DFT results

At the RPBE on PBEsol geometries level, Mo-site Ru impurity at the mixed dislocation (b = 1/2⟨111⟩, character angle 71°) in Mo in No. 229 (Burgers vector b = 1/2⟨111⟩, ξ = ⟨111⟩, glide on (110), linear defect density of 1 per 8.1 Å) (remark: the same calculation in r2SCAN missed its lab check in other metals) shows a defect–dislocation binding energy, positive for attraction of 0.71 eV.

According to dielectric-dependent r²SCAN hybrid on r²SCAN geometries, As substituting for N at an a-type threading edge dislocation (TED) in GaN in No. 186 (Burgers vector 1/3⟨11-20⟩, line along [0001], glide plane (1-100), core structure: 5/7 ring, one defect per 10.4 Å of line) (remark: the same calculation in r2SCAN missed its lab check in Si) has a dislocation binding energy (positive = attractive), EF at 51% of the gap above the VBM, charge +2 at the core and 0 in the bulk of 3.05 eV.

According to dielectric-dependent r²SCAN hybrid on r²SCAN geometries, sulfur on the arsenic sublattice at the As-core 90° Shockley partial dislocation in GaAs in No. 216 (Burgers vector 1/6⟨112⟩, line along ⟨110⟩, glide plane (111), core structure: glide set, with the double-period reconstruction, one defect per 16.0 Å of line) (remark: the same calculation in r2SCAN missed its lab check in Si; includes the potential of a charged line, which depends on the cell) has a defect–dislocation binding energy at midgap EF, q = -1 at the core and q = +1 in the bulk, positive for attraction of 0.82 eV.

At the HSE06 on r²SCAN geometries level, H_i at the Lomer dislocation in Ge in No. 227 (Burgers vector 1/2⟨110⟩, line along ⟨110⟩, glide plane (001), core structure: 5/7 ring, one defect per 16.1 Å of line) (remark: the same calculation in r2SCAN missed its lab check in Si; an electronic state is unsure; the crystal between the cell's cores is strongly sheared) shows a defect–dislocation binding energy at EF = EV + 0.05 eV, positive for attraction of 0.51 eV and a defect–dislocation binding energy at EF = EV + 0.14 eV, positive for attraction of 0.60 eV.

At the HSE06 on r²SCAN geometries level, B substituting for Si at the 30° Si-core basal Shockley partial in SiC in No. 186 (4H polytype, Burgers vector 1/3⟨1-100⟩, line along ⟨11-20⟩, glide plane (0001), core structure: glide set, with its core atoms paired along the line, one defect per 12.3 Å of line) (remark: the same calculation in r2SCAN missed its lab check in Si) shows a defect–dislocation binding energy at EF = EV + 0.72 eV, positive for attraction of 2.93 eV and a defect–dislocation binding energy at EF = EV + 2.96 eV, positive for attraction of 0.72 eV.

According to HSE06 on r²SCAN geometries, S_i at the 90° Shockley partial in Si in No. 227 (Burgers vector 1/6⟨112⟩, line along ⟨110⟩, glide plane (111), core structure: glide set, with the double-period reconstruction, one defect per 15.4 Å of line) (remark: the same calculation in r2SCAN missed its lab check) has an Eb to the dislocation (q = 0, Eb > 0 attractive) of 1.87 eV.

At the r²SCAN on PBEsol geometries level, P on Al's site at the 1/2⟨110⟩ edge dislocation in Al in Fm-3m (Burgers vector 1/2⟨110⟩, line along ⟨112⟩, glide plane (111), one defect per 9.8 Å of line) (remark: this method missed its lab check) shows a defect–dislocation binding energy, positive for attraction of 0.43 eV.

According to r²SCAN on PBEsol geometries, Mn_W at the 1/2⟨111⟩ edge dislocation in W in No. 229 (Burgers vector b = 1/2⟨111⟩, ξ = ⟨112⟩, glide on (110), linear defect density of 1 per 7.7 Å) (remark: this method missed its lab check; relaxed with another moment than this method's) has a defect–dislocation binding energy, positive for attraction of 1.00 eV.

According to DFT-PBEsol, P on Ru's site at the basal ⟨a⟩ edge dislocation in Ru in P63/mmc (Burgers vector 1/3⟨11-20⟩, line along ⟨1-100⟩, glide plane (0001), one defect per 9.3 Å of line) (remark: the same calculation in r2SCAN missed its lab check in other metals) has a defect–dislocation binding energy, positive for attraction of 2.02 eV.

At the DFT-PBEsol level, O interstitial at a prismatic ⟨a⟩ edge dislocation in Ti in No. 194 (1/3⟨11-20⟩(1-100) slip system, line direction ξ = [0001], 1 defect per 9.2 Å of line length) (remark: the same calculation in r2SCAN missed its lab check in other metals; may be wrong, to judge by measurements) shows a defect–dislocation binding energy, positive for attraction of 0.11 eV.

According to r²SCAN on PBEsol geometries, Mo_Cu at the 1/2⟨110⟩ edge dislocation in Cu in No. 225 (Burgers vector b = 1/2⟨110⟩, ξ = ⟨112⟩, glide on (111), linear defect density of 1 per 8.7 Å) (remark: this method missed its lab check) has a defect–dislocation binding energy, positive for attraction of 0.18 eV.

At the HSE06 on r²SCAN geometries level, B dopant on the In sublattice at the P-core Lomer dislocation (pure edge) in InP in No. 216 (Burgers vector 1/2⟨110⟩, line along ⟨110⟩, glide plane (001), core structure: 5/7 ring, one defect per 16.7 Å of line) (remark: the same calculation in r2SCAN missed its lab check in Si; the crystal between the cell's cores is strongly sheared) shows a defect–dislocation binding energy at EF = EV + 0.44 eV, positive for attraction of 1.55 eV and a defect–dislocation binding energy at EF = EV + 0.91 eV, positive for attraction of 1.55 eV.

At the r²SCAN on RPBE geometries level, Si substituting for Co at an ⟨a⟩-type edge dislocation on the prismatic plane in Co in No. 194 (1/3⟨11-20⟩(1-100) slip system, line direction ξ = [0001], 1 defect per 8.2 Å of line length) (remark: this method missed its lab check in other metals; this method wrongly puts fcc cobalt below hcp) shows a defect–dislocation binding energy, positive for attraction of 0.30 eV.

According to dielectric-dependent r²SCAN hybrid on r²SCAN geometries, substitutional B on the C site at the interstitial-type Frank partial dislocation in C in No. 227 (Burgers vector 1/3⟨111⟩, line along ⟨110⟩, fault plane (111), core structure: 5/7 ring, with every atom fourfold, one defect per 10.1 Å of line) (remark: the same calculation in r2SCAN missed its lab check in Si) has an Eb to the dislocation (q = -1, Eb > 0 attractive) of 1.13 eV.

According to RPBE on PBEsol geometries, indium replacing iridium at the 60-degree (1/2)⟨110⟩ dislocation in Ir in No. 225 (Burgers vector b = 1/2⟨110⟩, ξ = ⟨110⟩, glide on (111), linear defect density of 1 per 8.1 Å) (remark: the same calculation in r2SCAN missed its lab check in other metals) has a defect–dislocation binding energy, positive for attraction of 1.06 eV.